Computed values

With r2SCAN, we obtain for an O atom (bonded to 1 Ga and 2 Zn; 3.27 Å from the defect) at interstitial H (charge -1; as a hydroxyl; nearest metals Zn at 2.4 Å, Ga at 2.4 Å, Ga at 2.5 Å, Ga at 2.6 Å and In at 2.7 Å) in amorphous InGaZnO4 of low density (5.53 g/cm³) (remark: not checked against measurements; a learned potential made the glass; metals trap two of the electrons, and in HSE06 such forms are almost never as stable as charge +1; includes a lasting rearrangement of the glass; without the cell's charged background, about 0.2 eV higher per unit of positive charge; with the core hole its sign may differ) an initial-state contribution to the O 1s binding energy shift from the average over O atoms in the defect-free film of -0.01 eV and an initial-state contribution to the O 1s binding energy shift, referenced to the same atom with no defect present of 0.34 eV.